CuAlF5 (Immm) by TM (remark: doubtful: it includes the strain energy of another functional's geometry) -> E_f -2.71 eV atom⁻¹
CdZr3S (Cmcm) by r²SCAN -> E_f -0.82 eV atom⁻¹
ScAu4As2 (P42/mnm) by r²SCAN -> E_f -0.16 eV atom⁻¹
Cr2Cu3Ge (P63/mmc) by SevenNet-0 (machine-learned potential) (remark: not the ground state) -> E_f 0.15 eV atom⁻¹
AgNCO (Cm) by rVV10 -> E_f -0.29 eV atom⁻¹
In5GaP5As (Pmm2) by r²SCAN -> E_f -0.38 eV atom⁻¹
Hf2Fe7 (C2/m) by r²SCAN -> E_f -0.15 eV atom⁻¹
Rb2TlCl5 (I4mm) by TM -> E_f -1.47 eV atom⁻¹
W2PdPtNi2 (P4mm) by RPA@PBEsol (remark: doubtful: it includes the strain energy of another functional's geometry) -> E_f -0.02 eV atom⁻¹
Mg3Pd2Zn (Cmmm) by LDA (remark: doubtful: it includes the strain energy of another functional's geometry) -> E_f -0.52 eV atom⁻¹
UIrGa5 (P4/mmm) by SevenNet-l3i5 (machine-learned potential) -> E_f -0.43 eV atom⁻¹
NaLiPb2Cl6 (R3) by PBEsol -> E_f -1.43 eV atom⁻¹